First-principles data

reaction TiCpCl3(g) + 7/2 SiH3CH3(g) → TiSi2(s) + 3/2 SiCl2(g) + 17/4 C2H2(g) + 35/4 H2(g) by optB88-vdW//rev-vdW-DF2 (remark: this method missed its lab check, putting depositions too far uphill) -> ΔEel for the reaction 15.01 eV, reaction Gibbs energy at 200 °C with all gaseous species at partial pressures of 1 bar 7.60 eV, reaction Gibbs energy at 300 °C with all gaseous species at partial pressures of 1 bar 6.31 eV, reaction Gibbs energy at 400 °C with all gaseous species at partial pressures of 1 bar 5.01 eV
W(s) formation from W(CH3)6(g) and 3 HCHO(g) with 3 CO(g) and 6 CH4(g) as by-products by optB88-vdW//rev-vdW-DF2 (remark: this method missed its lab check, putting depositions too far uphill) -> ΔEel for the reaction -5.90 eV, reaction Gibbs energy at 200 °C with all gaseous species at partial pressures of 1 bar -9.04 eV, reaction Gibbs energy at 300 °C with all gaseous species at partial pressures of 1 bar -9.67 eV, reaction Gibbs energy at 400 °C with all gaseous species at partial pressures of 1 bar -10.28 eV
reaction 1/2 Al(CH3)3(g) + NiCl2(g) → Ni(s) + 1/2 Al(CH3)Cl2(g) + CH3Cl(g) by r2SCAN+rVV10//rev-vdW-DF2 (remark: this method missed its lab check, putting depositions too far uphill) -> ΔEel for the reaction -2.00 eV, reaction Gibbs energy at 200 °C with all gaseous species at partial pressures of 1 bar -1.74 eV, reaction Gibbs energy at 300 °C with all gaseous species at partial pressures of 1 bar -1.69 eV, reaction Gibbs energy at 400 °C with all gaseous species at partial pressures of 1 bar -1.64 eV